First-principles data

compound, symmetry, case, experiment, method, remark, E_form [eV per atom]
Sn₂Cd₂PbSeTe₄, "Cmmm, no. 65", -, -, vdW-DF, doubtful: it includes the strain energy of another functional's geometry, -0.32
B2 FeSi, -, -, FeSi (P213): formation enthalpy -80.6 kJ/mol (298 K), r2SCAN+rVV10, doubtful: it includes the strain energy of another functional's geometry, -0.31
AgBrCl, "Cm, no. 8", "two-dimensional crystal, 1 monolayer", -, optB86b-vdW, doubtful: it includes the strain energy of another functional's geometry, -0.40
AgCuAu₂Sn₂, "Cmme, no. 67", -, -, r2SCAN, -, -0.05
Pb3Ti2SnO9, Cm, -, -, LAK, -, -2.33
Hf₂Ta₂V₃C₇, "R3m, no. 160", -, -, r2SCAN+SOC, doubtful: it includes the strain energy of another functional's geometry, -0.74
KNOF₂, "Pnma, no. 62", -, -, N12, doubtful: it includes the strain energy of another functional's geometry, -1.33
Zr₃Zn₃N, "Fd3̄m, no. 227", -, -, LDA, doubtful: it includes the strain energy of another functional's geometry, -0.90
Ba4Sn11Ge, Imm2, -, -, PBEsol, -, -0.51
Fe6MnCo2, R-3, -, -, MS0, doubtful: it includes the strain energy of another functional's geometry, -0.06
Al₂Si₂P₃Br₃, "P31m, no. 157", -, -, r2SCAN+D3(BJ), -, -0.51
La2YSc, R3m, -, -, HSE06, doubtful: it includes the strain energy of another functional's geometry, 0.09